Simulation summary

DFT-r2SCAN predicts that C_i near the SiO2/4H-SiC(11-20) interface (2.5 Å into the amorphous SiO2 from interface 2, bonded to 2 O + 1 Si at charge +2, bonded to 2 O + 1 Si at charge -2) (remark: one site in one model; includes a wider rearrangement of the stack; its rebonding leaves an atom further out short of a bond; the same calculation in HSE06 missed its lab check) has an effective correlation energy U (charge -1) of 0.47 eV.